[DD-RSH-CAM] rock-salt PbSe (Fm-3m), O on Se's site: distance from the O atom to its nearest neighbour, Pb (charge 0) = 2.27 Å, displacement of the O atom from the lattice site (charge 0) = 0.82 Å